When Ta2CrV2N5 (space group P3m1) is calculated with DFT (PBEsol), the near-Fermi-level density of states (DOS, window half-width ≈ 0.4 eV) is 0.280 states/eV per atom.
In experiments on SnO2 (P42/mnm), the ionisation energy is 7.9 eV. We ran DFT (PBEsol) on a (0001)-oriented surface of SnO2 (stannic oxide) (space group P3121, no. 152) (6.3 Å film) and found that its ionization potential (IP) is 7.8 eV.
When the (11-20) surface of GaInSb2 (space group P3m1) (4.4 Å film) is calculated with DFT-LDA, the mean nearest-neighbor separation is 2.614 angstrom, the film thickness t from the outermost nuclear positions is 2.983 angstrom and the minimum interatomic distance is 2.572 angstrom.
We ran DFT-LDA on MoTe4Zr (space group P21/m, no. 11) and found that its near-Fermi-level density of states (DOS, window half-width ≈ 0.4 eV) is 0.463 states/eV per atom.
We ran PW91 on Li2AgP (space group P63/mmc) and found that its near-Fermi-level density of states (DOS, window half-width ≈ 0.2 eV) is 0.069 states/eV per atom.
We ran PET-OMAD-S (machine-learned potential) on Zr3TaC4 (space group Pm-3m) and found that its Debye temperature from elastic constants is 617.8 K.
When S_{Se} in Ca6NPb2Se (space group Fm-3m, no. 225) (1 in 4) is calculated with DFT (PBEsol), the substitution energy E_sub is -0.7 eV.
When a nanosheet of NbS4Sb is calculated with DFT (PBE), the cell length a is 3.629 angstrom, the cell parameter along the b axis is 6.549 angstrom, the mean nearest-neighbor separation is 2.506 angstrom, the z_max − z_min of the atomic positions is 2.888 angstrom and the average distance between Nb and its 6 nearest neighbours is 2.493 angstrom.